Within LAK on r2SCAN geometries, an In atom (bonded to 6 O; 3.34 Å from the defect) at an O vacancy holding two H (charge +2; as one H on metal and a hydroxyl; the missing O was bonded to 1 In and 2 Ga; nearest metals Ga at 1.8 Å, Ga at 2.0 Å, In at 2.6 Å, In at 3.3 Å and In at 3.3 Å) in amorphous In-Ga mixed oxide with a molar In-to-Ga ratio of 2:1 (remark: such values missed their lab check, which had only other elements; a learned potential made the glass; includes a lasting rearrangement of the glass) is found to have a ¹¹⁵In quadrupolar coupling constant C_Q of 120 MHz. An In atom (bonded to 5 O; 2.70 Å from the defect) at interstitial H (charge -1; as a hydroxyl; nearest metals Ga at 2.5 Å, Ga at 2.7 Å, In at 2.7 Å, In at 2.7 Å and Zn at 2.8 Å) in non-crystalline In–Ga–Zn oxide with [In]:[Ga]:[Zn] = 1:4:1 was studied in LAK on r2SCAN geometries (remark: such values missed their lab check, which had only other elements; a learned potential made the glass; metals trap two of the electrons, and in HSE06 such forms are almost never as stable as charge +1; includes a lasting rearrangement of the glass), where its ¹¹⁵In quadrupolar coupling constant C_Q equals 272 MHz. An In atom (bonded to 5 O; 3.97 Å from the defect) at interstitial H (charge +1; as a hydroxyl; nearest metals Ga at 2.6 Å, Ga at 2.6 Å, Ga at 2.7 Å, Ga at 3.1 Å and In at 3.3 Å) in amorphous In-Ga mixed oxide with a molar In-to-Ga ratio of 1:2 was studied in r2SCAN (remark: such values missed their lab check, which had only other elements; a learned potential made the glass; includes a lasting rearrangement of the glass), where its ¹¹⁵In quadrupolar coupling constant C_Q equals 198 MHz and its η_Q equals 0.37. Within LAK on r2SCAN geometries, an In atom (bonded to 5 O; 3.99 Å from the defect) at an O vacancy holding one H (charge -1; as H on metal; the missing O was bonded to 4 In; nearest metals In at 1.8 Å, In at 1.9 Å, In at 2.1 Å, In at 2.8 Å and Ga at 3.7 Å) in non-crystalline In–Ga–Zn oxide with [In]:[Ga]:[Zn] = 5:1:3 (remark: such values missed their lab check, which had only other elements; a learned potential made the glass; it may ionize in a larger cell; metals trap two of the electrons, and in HSE06 such forms are almost never as stable as charge +1) is found to have a ¹¹⁵In quadrupolar coupling constant C_Q of 270 MHz. Within HSE06 on r2SCAN geometries, an In atom (bonded to 5 O; to 6 O without the defect; 2.33 Å from the defect) at an O vacancy (charge +2; the missing O was bonded to 3 In and 1 Zn; nearest metals In at 2.3 Å, In at 2.3 Å, Zn at 2.5 Å, In at 2.5 Å and Ga at 3.4 Å) in non-crystalline In–Ga–Zn oxide with [In]:[Ga]:[Zn] = 3:2:1 (remark: such values missed their lab check, which had only other elements; a learned potential made the glass; includes a lasting rearrangement of the glass) is found to have a ¹¹⁵In quadrupolar coupling constant C_Q of 164 MHz. Within r2SCAN, an In atom (bonded to 5 O at 2.02 to 2.38 Å) in In2O3 (amorphous) (non-defective cell, melt-quench realization 7) (remark: such values missed their lab check, which had only other elements; a learned potential made the glass) is found to have a ¹¹⁵In quadrupolar coupling constant C_Q of 327 MHz and a η_Q of 0.75. Within HSE06 on r2SCAN geometries, an In atom (bonded to 5 O at 2.05 to 2.37 Å) (the higher in coupling of 2 such) in amorphous In-Ga mixed oxide with a molar In-to-Ga ratio of 1:1 (non-defective cell, melt-quench realization 8) (remark: such values missed their lab check, which had only other elements; a learned potential made the glass) is found to have a ¹¹⁵In quadrupolar coupling constant C_Q of 356 MHz. Within r2SCAN, an In atom (bonded to 6 O at 2.12 to 2.28 Å) (the higher in coupling of 2 such) in non-crystalline In–Ga–Zn oxide with [In]:[Ga]:[Zn] = 4:1:1 (non-defective cell, melt-quench realization 6) (remark: such values missed their lab check, which had only other elements; a learned potential made the glass) is found to have a ¹¹⁵In quadrupolar coupling constant C_Q of 170 MHz and a η_Q of 0.78.